Simulation summary

Compound & Case & Functional & Remark & Result \\
\hline
rupture of the Si–N bond of Si(NH₂)₃-N(SiH₃)₂ (a molecular model of silicon nitride) by the HF₂⁻ anion together with the NH₄⁺ cation in water & 3 further explicit waters, etchant at 1 mol/L, its parts already together, associative path & ωB97M-V/SMD//B3LYP-D4 & this method missed its lab check; probably overstates the barrier, as another protonated group would leave first; a lower path may exist; ωB97M-V's Si-N barriers are far below those from measured etch rates & log10 of the reaction rate per bond in 1/s from the Eyring equation at 25 °C with the preassociated etchant complex at 1 M -4.9 \\
rupture of the Si–N linkage upon H₂PO₄⁻ attack on Si(NHSiH₃)(NH₂)₂–NH₂ (a molecular model of silicon nitride) in aqueous media & 3 further explicit waters, etchant at 1 mol/L, associative path & PBE0-D3(BJ)/SMD//B3LYP-D4 & this method missed its lab check; the change with temperature is unreliable; ωB97M-V's Si-N barriers are far below those from measured etch rates & log10 of the reaction rate per bond in 1/s from the Eyring equation at 80 °C with 1 M etchant 7.5; log10 of the reaction rate per bond in 1/s from the Eyring equation at 160 °C with 1 M etchant 6.6 \\
aqueous oxidation of the Si-H bond of Si(SiH3)(NH2)(OH)-H (a cluster model of silicon with nitrogen) by HO2⁻ & 3 further explicit waters, etchant at 1 mol/L, multistep oxidation & LC-ωPBE-D3(BJ)/SMD//B3LYP-D4 & this method missed its lab check; probably overstates the barrier, as another protonated group would leave first; B3LYP-D4 and ωB97M-V disagree, so the saddle may be misplaced & log10 of the reaction rate per bond in 1/s from the Eyring equation at 25 °C with 1 M etchant -1.1 \\
cleavage of the In–As bond by aqueous OH⁻ in the In(OH)₂(H₂O)-AsH₂ cluster model of InAs & 6 further explicit waters, etchant at 1 mol/L, hydrolysis & PBE0-D3(BJ)/SMD//B3LYP-D4 & this method missed its lab check; the change with temperature is unreliable; the metal has fewer neighbors than in many solids, so may react far more easily than its film; the metal may hold too few waters; ωB97M-V's barriers on metals are below measured ones & log10 of the reaction rate per bond in 1/s from the Eyring equation at 80 °C with 1 M etchant -3.2 \\
cleavage of the Si–O bond by aqueous OH⁻ in the SiF₃-OSi(OH)₃ cluster model of SiO₂ & no further explicit waters, etchant at 1 mol/L, associative path & DLPNO-CCSD(T)/CBS//B3LYP-D4 plus ωB97M-V/SMD solvation & this method missed its lab check; the change with temperature is unreliable; with so few waters the barrier may be far off & log10 of the reaction rate per bond in 1/s from the Eyring equation at 80 °C with 1 M etchant 0.3 \\
Al–O bond cleavage in AlCl₂(H₂O)-OAl(OH)₂(H₂O) (a cluster model of Al₂O₃) by H₂O₂ in aqueous solution with the reagent's O–O bond left intact & 3 further explicit waters, etchant at 1 mol/L, a path on which the metal first binds the new group & LC-ωPBE-D3(BJ)/SMD//B3LYP-D4 & this method missed its lab check; the change with temperature is unreliable; the metal has fewer neighbors than in many solids, so may react far more easily than its film; the metal may hold too few waters; ωB97M-V's barriers on metals are below measured ones; forms with a further bridge, which can be much lower, were left out & log10 of the reaction rate per bond in 1/s from the Eyring equation at 80 °C with 1 M etchant 4.4 \\
aqueous oxidation of the Si-As bond of SiH2(OH)-AsH2 (a cluster model of arsenic-doped silicon) by ClO⁻ & 3 further explicit waters, etchant at 1 mol/L, one-step oxidation & ωB97M-V/C-PCM//B3LYP-D4 & this method missed its lab check; the change with temperature is unreliable; only the oxidant's O transfer was searched, and its Cl transfer may be much faster & log10 of the reaction rate per bond in 1/s from the Eyring equation at 80 °C with 1 M etchant 6.2 \\
cleavage of the Y–O bond by aqueous HF₂⁻ in the Y(OH)F(H₂O)-OY(OH)₂(H₂O) cluster model of Y₂O₃ & 3 further explicit waters, etchant at 1 mol/L, a path on which the metal first binds the new group & ωB97M-V/C-PCM//B3LYP-D4 & this method missed its lab check; the change with temperature is unreliable; the metal has fewer neighbors than in many solids, so may react far more easily than its film; the metal may hold too few waters; ωB97M-V's barriers on metals are below measured ones; forms with a further bridge, which can be much lower, were left out & log10 of the reaction rate per bond in 1/s from the Eyring equation at 80 °C with 1 M etchant 6.1 \\